ZnGeP2 (space group P-4m2), neutral Zn vacancy, Zn-rich by DFT (r2SCAN) -> formation energy E$_{f}$ 2.82 eV
Ba$_{4}$CaGa$_{2}$Sb (space group I4/mcm), neutral calcium vacancy, Ca-rich growth conditions by DFT (r2SCAN) -> formation energy E$_{f}$ 0.49 eV